r²SCAN+SOC run on Sr4Al6MoO16 (I-4m2), electrons (remark: The electrons are so heavy that they may hop rather than move in bands, which the calculation assumes) finished: Seebeck coefficient S at T = 900 K and doping concentration 1e+18 cm⁻³ = -744 μV K⁻¹, Seebeck coefficient S at T = 900 K and doping concentration 1e+19 cm⁻³ = -546 μV K⁻¹, Seebeck coefficient S at T = 900 K and doping concentration 1e+20 cm⁻³ = -346 μV K⁻¹, Seebeck coefficient S at T = 900 K and doping concentration 1e+21 cm⁻³ = -139 μV K⁻¹
r²SCAN+SOC run on Sr5Ca3Si4 (Pm), holes (remark: The undoped crystal's own electrons and holes change the coefficient by 10 μV/K or more up to 10¹⁸ per cm³ at 600 K and up to 10¹⁹ at 900 K, and the second set's often at heavier doping and lower temperature too. Those values, of which some even have their sign reversed, hang on the gap, and on giving electrons and holes the same relaxation time. r2SCAN usually makes a gap too narrow. HSE06 gives these bands a gap of 0.84 eV) finished: Seebeck coefficient S at T = 900 K and doping concentration 1e+18 cm⁻³ = -211 μV K⁻¹, Seebeck coefficient S at T = 900 K and doping concentration 1e+19 cm⁻³ = 325 μV K⁻¹, Seebeck coefficient S at T = 900 K and doping concentration 1e+20 cm⁻³ = 329 μV K⁻¹, Seebeck coefficient S at T = 900 K and doping concentration 1e+21 cm⁻³ = 146 μV K⁻¹
HSE06+SOC run on CsPbF3 (R3c), holes finished: Seebeck coefficient S at T = 900 K and doping concentration 1e+18 cm⁻³ = 586 μV K⁻¹, Seebeck coefficient S at T = 900 K and doping concentration 1e+19 cm⁻³ = 388 μV K⁻¹, Seebeck coefficient S at T = 900 K and doping concentration 1e+20 cm⁻³ = 201 μV K⁻¹, Seebeck coefficient S at T = 900 K and doping concentration 1e+21 cm⁻³ = 79 μV K⁻¹
HSE06+SOC run on Ba6ZrO8 (Fm-3m), holes finished: Seebeck coefficient S at T = 900 K and doping concentration 1e+18 cm⁻³ = 825 μV K⁻¹, Seebeck coefficient S at T = 900 K and doping concentration 1e+19 cm⁻³ = 627 μV K⁻¹, Seebeck coefficient S at T = 900 K and doping concentration 1e+20 cm⁻³ = 429 μV K⁻¹, Seebeck coefficient S at T = 900 K and doping concentration 1e+21 cm⁻³ = 235 μV K⁻¹